Simulation summary

TaW (Cmmm), (100) surface, 4.8 Å film / DFT (r2SCAN) / work function 3.6 eV